First-principles data

1. β-Si3N4(0001) surface with 6.0 NH2/nm² and 6.0 NH/nm², reaction Ga-N-H* + SiH2I2 → Ga-N-SiH2I* + HI (next cycle's ligand exchange; following N-H* + GaMe3 → N-GaMe2* + CH4 and then N-GaMe2* + NH3 → N-GaMe(NH2)* + CH4 and then N-GaMe(NH2)* + NH3 → N-Ga(NH2)2* + CH4; the grafted Ga is bonded to one N and one NH2 of the surface), in-plane supercell area of 1.50 nm²: r²SCAN+rVV10 product bond length r(Si–N) for the newly formed bond 1.68 Å
2. Si(100)-(2×1) with a monolayer of hydrogen (one H on every dimerized Si), reaction Si-H* + SiH2(NEt2)2 → Si-NEt2* + SiH3(NEt2) (ligand's swap with surface hydrogen), in-plane supercell area of 1.18 nm²: r²SCAN+rVV10 product bond length r(Si–N) for the newly formed bond 1.72 Å